{"formula": "hydroxylated hexagonal La2O3(0001), with 10.0 OH per nm²", "case": "band of the umbrella of CH3 bonded to Si (3 modes per cell) at the reacting site after the step O-H* + SiMe3(NMe2) → O-SiMe3* + HNMe2, 1.2 nm² cell", "xc": "PBEsol", "remark": "not checked against measurements; one of several forms of this termination; the product may have lower forms; rough, from few k-points", "per-cell infrared absorption intensity summed over x and y in the surface plane [km/mol]": 100}
{"formula": "SiH3 adsorbed on Si-terminated CoSi2(111) precovered with 1.3 iPr-amd per nm²", "case": "1.49 nm² cell, iPr-amd: N,N'-diisopropylacetamidinate", "xc": "rev-vdW-DF2", "net atoms-in-molecules (AIM) charge of the adsorbate [e]": -0.20, "ΔΦ (after minus before adsorption) [eV]": -0.01, "largest harmonic frequency of the adsorbed species [cm-1]": 2083}
{"formula": "gaseous InF3(PMe3)", "case": "name: trifluoro(trimethylphosphine)indium", "xc": "binary-encounter-Bethe (BEB) theory on Hartree-Fock orbitals with an ωB97M-V threshold", "remark": "this method missed its lab check", "peak value of the total electron ionisation cross-section Q_ion [Å²]": 16.7}
{"formula": "F⁻-induced Si–Si bond scission in the silicon model cluster Si(OH)3–SiH2F in water", "case": "3 further explicit waters, etchant at 1 mol/L, associative path", "xc": "DLPNO-CCSD(T)/CBS//B3LYP-D4 plus ωB97M-V/SMD solvation", "remark": "this method missed its lab check", "ΔG of the reactant complex vs. separated reactants (25 °C) [kJ mol⁻¹]": 16.9, "relative Gibbs energy of TS1 (Si-F formation, 25 °C, separated reactants taken as zero) [kJ mol⁻¹]": 32.7, "G(adduct intermediate) − G(separated reactants) at 25 °C [kJ mol⁻¹]": 20.6, "free-energy change at 25 °C on going from the separated reactants to the second transition state (in which Si–Si breaks and H is transferred) [kJ mol⁻¹]": 52.1, "product-complex free energy at 25 °C, referenced to the free reactants [kJ mol⁻¹]": -96.5}